As₆O₂₄SrZr₄ (R-3), molybdenum incorporated on the arsenic sublattice (MoAs), Δμ at the growth limit of lowest defect ΔHf; r2SCAN with HSE06 band edges (remark: further charges may be stable); formation energy with Fermi level at valence band top (charge +1) -2.84 eV; formation energy with Fermi level at valence band top (charge 0) 1.53 eV; formation energy with Fermi level at valence band top (charge -1) 5.21 eV
chalcopyrite copper indium disulfide (I-42d); DFT-r2SCAN; nearest neighbours (Cu–S) 2.31 Å; nearest neighbours (In–S) 2.49 Å
Sr (Fm-3m), (111) surface, ending in Sr over Sr; DFT-r2SCAN; tensile surface stress averaged over directions 0.0 N/m
cobalt phosphoselenide(010) surface (Pbca), terminated by Se over CoP, from the bulk band edges; DFT-HSE06; electron affinity 4.40 eV
Ag₂Al₂S₃Te (C2), aluminum monovacancy (VAl); r2SCAN with HSE06 band edges; transition level above valence band (+3/+2) 0.17 eV; transition level below conduction band (+3/+2) 2.43 eV; transition level above valence band (+2/+1) 0.31 eV; transition level below conduction band (+2/+1) 2.29 eV; transition level above valence band (+1/0) 0.77 eV; transition level below conduction band (+1/0) 1.83 eV
As₄BeSn₂Zn (I-4), arsenic monovacancy (VAs); r2SCAN with HSE06 band edges; transition level above valence band (+1/0) 0.19 eV; transition level below conduction band (+1/0) 0.96 eV; transition level above valence band (0/-1) 0.54 eV; transition level below conduction band (0/-1) 0.61 eV
lead bromoiodide (Pnma), iodine monovacancy (VI); DD-RSH-CAM (remark: further charges may be stable); transition level above valence band (+1/-1) 2.81 eV; transition level below conduction band (+1/-1) 0.81 eV
Ag₃SbSe₄ (Pmn2₁), selenium monovacancy (VSe), 4b site (0.25, 0.62, 0.5), under growth conditions most favorable to the defect; r2SCAN+rVV10 with HSE06 band edges (remark: further charges may be stable; From another starting structure this defect rearranged the whole cell, so a lower form exists, its energies are upper limits, and its levels may be wrong); formation energy with Fermi level in mid gap 0.77 eV
Zn2SnGeAs4 (I-4), (110) surface, ending in As over ZnGe, from the bulk band edges; DFT-r2SCAN; ionization potential 5.13 eV
Mg₇Sn(101) surface (I4/mmm), terminated by Mg over Sn; DFT-r2SCAN; work function 3.73 eV
As₄Pd₄TiZr₂(100) surface (Pm), terminated by half a layer of Ti over Pd; DFT-r2SCAN; work function 3.90 eV
diamond cubic elemental silicon, arsenic–silicon defect pair (As_Si–Siᵢ); DFT-HSE06 (remark: As_Si–Si_i(-1) has rearranged away from the named sites); binding energy (positive if they attract) (As_Si(+1) + Si_i(-1) + e⁻ → As_Si–Si_i(-1)) 1.32 eV
wurtzite beryllium selenide, copper incorporated on the beryllium sublattice (CuBe); DFT-HSE06 (remark: further charges may be stable); transition level above valence band (0/-1) 0.80 eV; transition level below conduction band (0/-1) 3.32 eV
Gd₅La₃O₁₂(101) surface (I2₁2₁2₁), terminated by LaO₂ over Gd₂O₂, from the bulk band edges; DFT-r2SCAN; electron affinity 0.51 eV
O₄RuY(10-1) surface (P2₁/c), terminated by Y over RuO; DFT-r2SCAN; moment within spheres of topmost atoms (Ru) 0.41 μB
Mg₂N₃Nb (C2/c), nitrogen monovacancy (VN), crystallographic site 8f, atomic coordinates (0.16, 0.43, 0.07); r2SCAN with HSE06 band edges (remark: further charges may be stable); unpaired electrons (charge +3) 0.00; unpaired electrons (charge +2) 1; unpaired electrons (charge +1) 0.00
Lu3Ga5O12 (Ia-3d), interstitial O; r2SCAN with HSE06 band edges; transition level above valence band (+2/+1) 0.17 eV; transition level below conduction band (+2/+1) 5.04 eV; transition level above valence band (+1/0) 1.13 eV; transition level below conduction band (+1/0) 4.07 eV; transition level above valence band (0/-2) 3.32 eV; transition level below conduction band (0/-2) 1.88 eV
CsNiCl3 (P63/mmc), (21-30) surface, ending in Cl over Cl, Cs and Cl; r2SCAN+U+rVV10; surface energy 0.30 J/m2
beta-calcium tetraborate, carbon incorporated on the oxygen sublattice (CO), 4b site (0.23, 0.86, 0.66); r2SCAN with HSE06 band edges (remark: further charges may be stable); zero phonon line (hole capture at charge -2) 5.16 eV; relaxation energy (hole capture at charge -2) 1.29 eV; mean phonon energy (hole capture at charge -2) 111 meV; lower bound on the Huang Rhys factor (hole capture at charge -2) 11.7; classical barrier to nonradiative capture (hole capture at charge -2) 2.89 eV; emission peak if radiative (hole capture at charge -2) 3.87 eV
CuPt-ordered AsGa₂P, oxygen incorporated on the phosphorus sublattice (OP), Δμ at the growth limit of lowest defect ΔHf; r2SCAN with HSE06 band edges (remark: further charges may be stable); formation energy with Fermi level in mid gap 2.30 eV
perovskite strontium cobaltate(100) surface, terminated by CoO₂ over SrO and, on the other side, terminated by SrO over CoO₂; DFT-r2SCAN; mean surface energy 1.03 J/m²; mean tensile surface stress averaged over directions 1.7 N/m
Ba₂GaTe₅Y (Cmc2₁), antisite barium on the yttrium sublattice (BaY); r2SCAN+rVV10 with HSE06 band edges (remark: further charges may be stable); unpaired electrons (charge 0) 1; unpaired electrons (charge -1) 0.00
Sb8Te3 (R-3m), (01-15) surface, ending in Sb over Te; r2SCAN+rVV10; outer atoms move out from slab middle (Sb) -0.30 Å
LaNaNiO₆W(010) surface (P2₁/m), terminated by half a layer of O over NaLaNiWO₂, from the bulk band edges; DFT-HSE06; electron affinity 2.87 eV